DFT results

According to DFT-r2SCAN, K5RbO3 [I-4m2, #119] has a formation energy of -1.11 eV per atom.
At the r2SCAN+U level, AlCoCa2O5 [P1, #1] shows a density of 3.86 g/cm³ and an energy above competing phases of 36 meV/atom.
At the r2SCAN+rVV10 level, LaCs3Sb2 [Ibam, #72] shows a density of 4.16 g/cm³, an energy above competing phases of 67 meV/atom and a cohesive energy of 2.85 eV/atom.
At the DFT-r2SCAN level, HgMg2Li3 [P3m1, #156] shows a net magnetic moment of 0.00 μB per atom.
At the PBEsol+DMFT at 600 K, paramagnetic level, NiMnF4 [I41md] (double counting: following, kelvin: 600) shows a paramagnet's gap by DMFT of 6.5 eV, a paramagnet's largest lasting local moment along one axis by DMFT of 4.9 μB and a largest instantaneous local moment along one axis by DMFT of 4.92 μB.
According to r2SCAN+U, CrAlNiO4 [P4122, #91] has a density of 4.92 g/cm³ and an energy above competing phases of -3 meV/atom.
According to PBEsol, Reuss's bound at 300 K, Yb2AlSi2 [P4/mbm] has a Reuss bulk modulus at 300 K by PBEsol of 75 GPa.
According to DFT-HSE06, copper magnesium tin sulfide [P-42m, #111] has a net magnetic moment of 0.00 μB per atom.
According to DFT-r2SCAN, BiCs4SbCl12 [R3m, #160] has an electronic permittivity by r2SCAN of 3.80.
At the HSE06+D3 level, yttrium oxide fluoride [P-3m1, #164] shows a net magnetic moment of 0.00 μB per atom.
According to DFT-r2SCAN, LiNa7Ge4O12 [P2/m, #10] has a formation energy of -1.92 eV per atom.
At the r2SCAN+rVV10 level, BeLiAs [P4/nmm, #129] shows a density of 3.52 g/cm³, an energy above competing phases of -122 meV/atom and a cohesive energy of 3.43 eV/atom. As measured, it has a density of 3.41 g/cm³ (ZrSiS type, single crystal).